DFT results

At the HSE06 level, Li$_2$H$_2$Zn$_2$C$_2$SeO$_7$ in Cm (close pair) shows an a of 11.17 Å, a cell length b of 6.719 Å, a lattice constant c of 11.50 Å and a d$_{min}$(Se–Se) of 3.154 Å. According to TASK, the (10-10) surface of InSbSe2 in R-3m (7.2 Å film) has a CBM depth below vacuum of 3.73 eV. At the r2SCAN level, the (11$\bar{2}$0) facet of BaAuGa$_2$ in R$\bar{3}$m (8.8 Å film) shows an electron work function of 2.90 eV. According to PBEsol, LiAuS$_2$ in C2/m has a K$_0$ of 46 GPa. According to vdW-DF3-opt2, Li$_2$PbGeCl$_6$ in R3 has a volume of 23.4 Å³/atom. According to B1WC, Cs$_2$BrClF$_{12}$ in R$\bar{3}$ has a calculated band gap of 4.88 eV. According to HSE06, the (11$\bar{2}$0) facet of RuCo$_2$Ni in P$\bar{6}$m2 (3.8 Å film) (remark: doubtful: the cells may be in different spin or electronic states, so their differences needn't come from the stated change) has an average DOS within approximately ±0.2 eV of the Fermi level of 0.288 states/eV per atom and a spin polarization near the Fermi level of -26.78 %. At the r2SCAN+D3(BJ) level, a 2D form of NbTeI$_3$ in P2/c (2 layers) shows a CBM depth below vacuum of 4.55 eV. According to r2SCAN, the point defect Lu$_{Ta}$ in baddeleyite-type TaNO (12.5% Lu) has a calculated largest spacing between adjacent energy levels near the Fermi level of 2.264 eV and a calculated electronic gap between occupied and empty levels of 0.000 eV. Measurements on undoped TaNO (P21/c) find a band gap of 2.29 eV. According to N12, the (100) facet of Li$_2$RaSiS$_4$ in I$\bar{4}$2m (6.6 Å film) has a calculated band gap of 2.98 eV. According to r2SCAN, the point defect P$_{S}$ in Cu$_2$GeS$_2$Te in Imm2 (1 in 10) has an a of 3.915 Å, a cell length b of 11.50 Å, a lattice constant c of 5.558 Å, an average bond length at the dopant site (4 nearest neighbors) of 2.248 Å and a volumetric strain based on volume per atom of -0.034 %. According to LDA, Ge substituting for P in AgCuPS4 in I-4 (1 in 5) (remark: doubtful: it includes the strain energy of another functional's geometry) has a substitution energy E$_{sub}$ of 0.77 eV. At the r2SCAN level, the (001) facet of ZrCoGe in Pnma (10.7 Å film) shows an electron work function of 3.40 eV. At the LDA level, the (11-20) surface of TaWMo2C4 in P3m1 (5.8 Å film) shows an average DOS within approximately ±0.2 eV of the Fermi level of 0.574 states/eV per atom. At the mBEEF level, the (100) surface of CaZrP in P4/nmm (10.2 Å film) shows an electron work function of 3.59 eV. At the PBEsol level, ZrMn$_6$AlSn$_5$ in P$\bar{6}$m2 shows an average DOS within approximately ±0.4 eV of the Fermi level of 0.623 states/eV per atom, a spin polarization near the Fermi level of 7.96 % and a maximum site-projected spin moment of 2.205 Bohr magnetons. At the HSE06 level, the (100) facet of PuOF (plutonium oxyfluoride) in P4/nmm (9.8 Å film) shows a magnetic moment of 1.67 μB per atom. According to r2SCAN, the (010) facet of Fe$_5$Ir in Cmmm (13.0 Å film) has a γ$_{surf}$ of 2.57 J/m². At the PBEsol level, the (010) facet of Ba$_2$GeO$_2$S$_2$ in P2$_1$/m (12.2 Å film) shows an ionization potential of 5.73 eV. According to r2SCAN, the point defect Ir$_{Ta}$ in cubic tantalum monocarbide (1 in 16) has a substitution energy E$_{sub}$ of 4.55 eV. According to r2SCAN, RbGeFBr2 in P21/m has a calculated largest spacing between adjacent energy levels near the Fermi level of 3.916 eV and a calculated electronic gap between occupied and empty levels of 3.916 eV. According to r2SCAN, the (110) surface of MgCd4O5 in I4/mmm (4.6 Å film) has a γ$_{surf}$ of 0.74 J/m². At the r2SCAN level, the (100) facet of Mg$_2$Si (magnesium silicide) in P4/nmm (8.3 Å film) shows an average DOS within approximately ±0.2 eV of the Fermi level of 0.154 states/eV per atom. At the HSE06 level, a (100) film of Ta3W2Mo (about 8 Å thick (on the ordered crystal's own axes), with Ru for the outermost W) shows a calculated band gap of 0.00 eV.